Computed values

Calculations on WMo2Se6 in P-6m2, #187 (+3% biaxial strain in the (0001) plane) with r2SCAN+D3(BJ) yield an average electron effective mass of 0.65 m_0.
Calculations on Tl3SeO4F in I4/mcm with r2SCAN yield an average electron effective mass of 0.52 m_0.
Calculations on Zn3Cd3S5Se in P1, #1 with r2SCAN yield an average electron effective mass of 0.16 m_0.
Calculations on SrGe2I6 in C2/m, #12 (+2% biaxial strain in the (001) plane, other dimensions held) with LDA yield an average electron effective mass of 0.45 m_0.
Calculations on C14H12F12I2N2 in P-1 with r2SCAN+D3(BJ) (remark: doubtful) yield an average electron effective mass of 5.80 m_0.
Calculations on Ba2BiTaO6 in C2/m (-1.5% uniaxial strain along [010]) with GLLB-SC yield an average electron effective mass of 0.58 m_0.
Calculations on Ag2YGaGeO6 in C2, #5 with r2SCAN yield an average electron effective mass of 0.47 m_0.
Calculations on Si2HCl5 in P21/c, #14 (+3.6% uniaxial strain along [001]) with rVV10 (remark: doubtful) yield an average electron effective mass of 1.95 m_0.
With WC, we obtain for BaAl2ZrO6 in R32, #155 an average electron effective mass of 1.01 m_0.
With PBEsol, we obtain for CrO (chromous oxide) in P42/mmc, #131 (-1.6% biaxial strain in the (001) plane) an average electron effective mass of 0.54 m_0.
With mTASK, we obtain for Ba2TlVO6 in R-3, #148 an average electron effective mass of 0.31 m_0.
With BLYP+D3, we obtain for C4H8N10S8 in P-1, #2 an average electron effective mass of 1.92 m_0.
With r2SCAN, we obtain for Cd2Hg2Te3S in P1 (remark: doubtful: the gap is so narrow that the bands may be inverted) an average electron effective mass of 0.03 m_0.
With rVV10, we obtain for CF2OS in P21/c, #14 an average electron effective mass of 3.40 m_0.
With r2SCAN, we obtain for calcite-type nickelous carbonate (remark: not the ground state; doubtful) an average electron effective mass of 2.98 m_0.
With PBEsol, we obtain for Cd2TaN3 in C2/m (+2.4% uniaxial strain along [100]) (remark: doubtful) an average electron effective mass of 0.28 m_0.
With r2SCAN, we obtain for Li4Nb4SO7 in Cm, #8 (+2.25% biaxial strain in the (001) plane) (remark: doubtful) an average electron effective mass of 1.33 m_0.
With r2SCAN+D3(BJ), we obtain for SiP2O6F2 in P-3, #147 (+1.5% biaxial strain in the (0001) plane) an average electron effective mass of 0.54 m_0.
Calculations on ZnCd3S4 in Pm with r2SCAN yield an average electron effective mass of 0.17 m_0.
Calculations on ordered Al0.5Ga0.5Te in Cm, #8 with HSE06+D3 (remark: doubtful) yield an average electron effective mass of 0.28 m_0.
With r2SCAN+D3(BJ), we obtain for La2OS2 in P4/nmm, #129 an average electron effective mass of 0.46 m_0.
Calculations on K2HgSiTe4 in P4/nbm, #125 (P-42m order with 100% unlike pairs) with LDA yield an average electron effective mass of 0.24 m_0.
With AK13, we obtain for MoTe2 (molybdenum(IV) telluride) in P-6m2, #187 (at 2 GPa) an average electron effective mass of 0.66 m_0.
Calculations on Cs2KIrO6 in Fm-3m, #225 with LDA yield an average electron effective mass of 0.88 m_0.